Within B3LYP-D4/C-PCM, the transition state in the aqueous cleavage of the Ge-H bond of Ge(GeH3)3-H (a cluster model of germanium) by water (helped by NH3) (3 further explicit waters, etchant at 1 mol/L, direct path with no adduct; at this point: Ge-O forms, Ge-H breaks and H transfer) is found to have a length of the Ge–H bond to the leaving group of 2.010 Å, a magnitude of the unstable-mode frequency of 1217 cm⁻¹, a forming Ge–O bond distance of 1.999 Å and an angle of the bond being formed to the leaving-group bond of 176 degrees.
Within PBEsol ΔSCF on r²SCAN geometries, an O atom (bonded to 3 Hf at 2.01 to 2.22 Å; 2.9 Å from the defect's centre; 4.8 Å into the monoclinic HfO2(001) from the electrode's outer plane) at Cl on O's site (2.2 Å into the monoclinic HfO2(001) from the electrode's outer plane) in a stack of monoclinic HfO2(001) film with Ti3AlC(001) top and bottom electrodes (remark: atoms' shifts narrowly missed their lab check; one small model of the interface; the stack's own moments are left out) is found to have a defect-induced shift in the O 1s binding energy of the same atom of -0.22 eV, an initial-state term of ΔE_B(O 1s) relative to the same atom in the defect-free model of -0.29 eV and a contribution of final-state screening to the oxygen 1s XPS shift compared with the same atom without the defect of 0.07 eV.
Ta on Hf's site in HfZrO4 (space group Pc) (net spin 2 μB at charge -1 and 1 μB at charge -2) was studied in DD-r²SCAN (remark: one charge is never the lowest (negative U); from an extrapolated curve; such barriers missed their lab check, and real ones can be far lower), where its ΔE_b for electron capture, q = -1 (classical, from potential energy curves along the configuration coordinate) equals 0.33 eV and its ΔE_b for e⁻ capture (Marcus), initial charge state -1 equals 0.17 eV.
The Zn–F complex (Zn_Sn–F_O) in rutile tin(IV) oxide (space group P42/mnm) (in its lowest form at each charge) was studied in HSE06 (remark: the supercell may bias an open shell's anisotropy; not checked against measurements), where its thermodynamic transition level ε(0/-1) relative to the valence band maximum at a hydrostatic volumetric strain of -1.5% equals 0.951 eV, its thermodynamic transition level ε(0/-1) relative to the valence band maximum at a hydrostatic volumetric strain of +1.5% equals 0.971 eV, its ε(0/-1) − E_VBM at -2% biaxial (001) strain equals 0.943 eV, its ε(0/-1) − E_VBM at +2% biaxial (001) strain equals 0.980 eV, its thermodynamic transition level ε(0/-1) relative to the valence band maximum, uniaxial stress along [100] giving -1% strain equals 0.962 eV and its thermodynamic transition level ε(0/-1) relative to the valence band maximum, uniaxial stress along [100] giving +1% strain equals 0.965 eV.
Within TASK, V_Ga near the interface of Si3N4 on the polar faces of Al0.25Ga0.75N (0.7 Å into the Al0.25Ga0.75N from interface 1, the metal face, (0001), of Al0.25Ga0.75N against Si3N4, at a site bonded to 4 N) (remark: one site in one model; includes a wider rearrangement of the stack; not converged with the cell's size; the same calculation in HSE06 missed its lab check) is found to have a thermodynamic charge-state transition energy (+3/+1) from the valence band top of Al0.25Ga0.75N of 0.35 eV.
Within r2SCAN, interstitial O near the interface of SiO2 with the ±c faces of 4H-SiC (0.6 Å into the amorphous SiO2 from interface 2, the C face, (000-1), of 4H-SiC against SiO2, bonded to 1 C + 2 Si at charge +2, bonded to 2 Si at charge -2) (remark: one site in one model; a metastable level in HSE06; the same calculation in HSE06 missed its lab check) is found to have an E(0/-1) − E_V in terms of the 4H-SiC valence band edge of 2.46 eV and an E(-1/-2) − E_V in terms of the 4H-SiC valence band edge of 2.31 eV.
A surface N atom (bonded to H and Si, and to Si of the adsorbate; donating an H bond to N; level with the adsorbate-free surface's top heavy atom) beside the adsorbed product of the step N-Si(SiCl3)Cl2* + N2H4 → N-Si(SiCl3)Cl(NHNH2)* + HCl (earlier: Si2Cl6 binds at N-H and loses Cl as HCl; SiCl3 = trichlorosilyl) on (0001) face of beta-Si3N4 bearing 6.0 NH2 and 6.0 NH species per square nanometre (coverage 0.67 per nm²) was studied in r²SCAN+rVV10 (remark: the product may have lower forms), where its nitrogen–hydrogen bond length equals 1.03 Å, its nitrogen–silicon bond length equals 1.74 Å, its N–Si bond length to the adsorbate equals 1.67 Å and its length of the hydrogen bond donated to nitrogen, measured between H and the acceptor equals 1.88 Å.
Within HSE06 ΔSCF on r²SCAN+rVV10 geometries, a C atom (in C8H25HfN4; bonded to 3 H and N; one of 8 alike) of reacted Hf(NMe2)4 (split into C6H18HfN3 (on O) and C2H7N (with H from the slab, with no bond to the surface)) on OH/H-terminated GaN(10-10) (one OH on each top-layer Ga, one H on each top-layer N) (coverage 1.01 per nm²) (remark: its lab check passed, but had no case like this; other products may be lower) is found to have an E_B(C 1s) (adsorbate-free surface E_vac = 0, calibrated to one experimental line) of 289.98 eV.
Within r²SCAN with semicore states, an O atom (bonded to 1 In and 2 Zn at 1.92 to 2.08 Å) in amorphous indium-zinc oxide (5:1 In:Zn) (defect-free, quenched sample 7) (remark: such values missed their lab check; a learned potential made the glass; the sign means little, as η is near 1) is found to have a ¹⁷O quadrupole coupling C_Q (eQV_zz/h) of 4.22 MHz.
An O atom (bonded to 4 In; to 3 In without the defect; 3.30 Å from the defect) at an O vacancy (charge +2; the missing O was bonded to 2 In and 1 Ga; nearest metals Ga at 2.0 Å, In at 2.5 Å, In at 3.0 Å, In at 3.2 Å and Ga at 3.4 Å) in amorphous In-Ga oxide (In:Ga = 3:1) was studied in LAK on r²SCAN geometries (remark: such values missed their lab check; a learned potential made the glass; includes a lasting rearrangement of the glass), where its ¹⁷O quadrupole coupling C_Q (eQV_zz/h) equals 2.94 MHz.
interstitial hydrogen in amorphous tin zinc oxide (Sn:Zn = 1:1) (155-atom sample no. 4) was studied in r2SCAN (remark: a learned potential made the glass; not checked against measurements), where its ⟨E⟩ over all O sites minus E of the most stable configuration found, charge state +1 equals 0.90 eV and its energy standard deviation across all O sites, charge +1 equals 0.36 eV.
gaseous PtBr(CO) (name: bromo(carbonyl)platinum) was studied in binary-encounter-Bethe (BEB) theory on G0W0 levels//ωB97X-D3(BJ) (remark: not checked against measurements), where its total electron-impact ionization cross section at 10 eV equals 0.0913 Å², its total electron-impact ionization cross section at 12 eV equals 1.00 Å², its total electron-impact ionization cross section at 15 eV equals 3.09 Å², its total electron-impact ionization cross section at 20 eV equals 6.07 Å², its total electron-impact ionization cross section at 30 eV equals 10.1 Å² and its total electron-impact ionization cross section at 50 eV equals 13.2 Å².